PBEsol on HSE06 geometries predicts that substitutional Au on the Ga site in GaAs (charge +1, spin 3/2, about C3v symmetry, nucleus: As with 3 Ga at 2.45 to 2.46 Å and 1 Au at 2.52 Å, 2.52 Å from the atom with the most spin, mean of 3 alike) (remark: the ground state is unsure; not a gapped ground state in this method; the isotropic part lacks core polarization; in a test radical the isotropic part was over 25% off the all-electron value) has a ⁷⁵As isotropic hfcc of 16.3 MHz and an axial hyperfine interaction parameter b for ⁷⁵As (where A∥ = a + 2b) of 17.4 MHz.